At the DFT-PBEsol level, ordered Sn<sub>0.5</sub>Ge<sub>0.5</sub> (space group P6<sub>3</sub>/mmc, no. 194) (at 4 GPa) shows a density of 7.173 g/cm³, a mean distance to the nearest neighbour of 2.822 Å and a shortest distance from Sn to another atom of 2.822 Å.
According to DFT-PBEsol, IrCo2Si6 (space group P-3m1) has a density of 6.598 g/cm³, a mean distance to the nearest neighbour of 2.297 Å, a lattice constant a of 3.830 Å, a lattice constant c of 9.483 Å and a mean distance from the Ir site to its 8 nearest neighbours of 2.442 Å.
At the DFT-PBEsol level, As2GaN3 (space group Pm) shows a density of 5.378 g/cm³, a mean distance to the nearest neighbour of 1.912 Å, a lattice constant a of 5.493 Å, a lattice constant b of 3.080 Å, a lattice constant c of 9.606 Å and a β of the conventional cell of 96.29 °.
According to DFT-PBEsol, Cu<sub>3</sub>In (space group P-3m1, no. 164) has a density of 8.816 g/cm³, a mean distance to the nearest neighbour of 2.558 Å, a lattice constant a of 2.844 Å, a lattice constant c of 8.212 Å and a mean distance from the Cu site to its 12 nearest neighbours of 2.713 Å.
According to DFT-r2SCAN, Br<sub>4</sub>CsFe (space group P4/mmm, no. 123) has a density of 3.893 g/cm³, a mean distance to the nearest neighbour of 2.754 Å, a lattice constant a of 5.113 Å, a lattice constant c of 8.296 Å and a mean distance from the Cs site to its 8 nearest neighbours of 3.983 Å.
At the DFT-PBEsol level, AlCu<sub>3</sub>FePd<sub>3</sub> (space group P-4m2, no. 115) shows a density of 9.451 g/cm³, a mean distance to the nearest neighbour of 2.608 Å, a lattice constant a of 3.701 Å, a lattice constant c of 7.602 Å and a mean distance from the Cu site to its 12 nearest neighbours of 2.633 Å.
Measurements on ZnGa2S4 (I-4) find a density of 3.8 g/cm³ (thiogallate) and a = 5.274, c = 10.44 Å (thiogallate). According to DFT-PBE, defect chalcopyrite ZnGa2S4 (space group I-4) has a density of 3.622 g/cm³, a mean distance to the nearest neighbour of 2.331 Å, a lattice constant a of 5.380 Å, a lattice constant c of 10.55 Å and a mean distance from the Zn site to its 4 nearest neighbours of 2.366 Å.
At the DFT-r2SCAN level, TiTa7 (space group P2/m) shows a density of 15.17 g/cm³, a mean distance to the nearest neighbour of 2.850 Å, a lattice constant a of 2.850 Å, a lattice constant b of 9.348 Å, a lattice constant c of 5.479 Å and a β of the conventional cell of 99.82 °.
According to DFT-PBEsol, Sb<sub>2</sub>Sn<sub>2</sub>Te<sub>5</sub> (space group P-1, no. 2) (P-1 ordered phase, 50% dissimilar pairs) has a density of 6.359 g/cm³, a mean distance to the nearest neighbour of 2.980 Å, a lattice constant a of 7.530 Å, a lattice constant b of 7.561 Å and a lattice constant c of 11.52 Å.
At the DFT-PBEsol level, Mg<sub>7</sub>Se<sub>6</sub>Te<sub>2</sub>Zn (space group Amm2, no. 38) shows a density of 3.674 g/cm³, a mean distance to the nearest neighbour of 2.570 Å, a lattice constant a of 4.253 Å, a lattice constant b of 17.13 Å, a lattice constant c of 11.97 Å and a mean distance from the Zn site to its 4 nearest neighbours of 2.485 Å.
At the DFT-PBE level, As<sub>3</sub>B<sub>5</sub>N<sub>2</sub> (space group Imm2, no. 44) shows a density of 4.908 g/cm³, a mean distance to the nearest neighbour of 1.760 Å, a lattice constant a of 3.095 Å, a lattice constant b of 15.29 Å, a lattice constant c of 4.387 Å and a mean distance from the As site to its 4 nearest neighbours of 2.048 Å.
At the DFT-PBEsol level, Mn<sub>5</sub>Se<sub>8</sub> (space group C2/m, no. 12) shows a density of 6.527 g/cm³, a mean distance to the nearest neighbour of 2.410 Å, a lattice constant a of 10.78 Å, a lattice constant b of 7.082 Å, a lattice constant c of 6.045 Å and a β of the conventional cell of 91.00 °.